Formula  Symmetry  Case  experiment  Method  Electron work function [eV]
tetragonal Mo4W3Nb2  I4/mmm  (105) surface  -  r²SCAN  4.20
Cu3Au-type InNi3  -  (221) surface  -  r²SCAN  4.42
tetragonal NbNiSr2O6  I4/m  (100) surface  -  r²SCAN  5.63
monoclinic In5Cu2Zr4  P2/m  (10-3) surface  -  r²SCAN  3.99
orthorhombic ZnLa3O  Cmcm  (001) surface  -  r2SCAN+rVV10  2.57
monoclinic AuCuTe4  P2/c  (11-1) surface  -  r2SCAN+rVV10  5.06
tetragonal Ga3MgTb  I-4m2  (110) surface  -  r²SCAN  3.94
tetragonal PbCa2Ge2  P4/mbm  (110) surface  -  r²SCAN  3.50
CaGaP  Pnma  (101) surface  -  r2SCAN+rVV10  3.07
cubic In2IrLi  Fm-3m  (100) surface  -  r²SCAN  3.36
hexagonal Pd5La  P6/mmm  (11-22) surface  -  r²SCAN  4.15
Ca3Au2Bi2  Cmmm  (131) surface  -  r²SCAN  3.53
orthorhombic Sc5Se3  Pnma  (011) surface  -  r²SCAN  3.32
monoclinic Zr5N2  C2/c  (71-1) surface  -  r²SCAN  3.18
C49-titanium disilicide  -  (150) surface  TiSi2 (Fddd): work function 3.95 eV  r²SCAN  4.46
Co4Ni5  I4/mmm  (211) surface  -  r²SCAN  4.50
tetragonal Au4Mg5Ge  P4/mmm  (110) surface  -  r²SCAN  4.00
orthorhombic PbZr3C  Pnma  (100) surface  -  r²SCAN  3.02
monoclinic ZrHfC  C2/m  (31-1) surface  -  r²SCAN  3.62
tetragonal BeNi2  I4/mmm  (110) surface  -  r²SCAN  5.03
tetragonal NbSr2O4  I4/mmm  (001) surface  -  r²SCAN  2.15
Cu3Au-type Cu3Pt  -  (110) surface  -  r²SCAN  4.71
η-MgZn2  P63/mmc  (10-12) surface  -  r²SCAN  3.76
ZrInSn  Cmcm  (021) surface  -  r²SCAN  4.02
trigonal InTiHfN  P-3m1  (01-11) surface  -  r2SCAN+rVV10  4.02
hexagonal GaTi2  P6_3/mmc  (11-20) surface  -  r²SCAN  4.36
trigonal Ir3Ti2Li  P-3m1  (12-32) surface  -  r²SCAN  3.95
cubic Fe4MgY  F-43m  (110) surface  -  r²SCAN  3.62
monoclinic Cu2YTe3  C2/m  (100) surface  -  r2SCAN+rVV10  5.55
tetragonal Au3Zr2  P4/nmm  (112) surface  -  GGA-PBEsol  3.93
tetragonal NiZrGe2  P4/nmm  (112) surface, no spin  -  GGA-PBEsol  4.39
cubic BeRh  Pm-3m  (110) surface  -  r²SCAN  4.89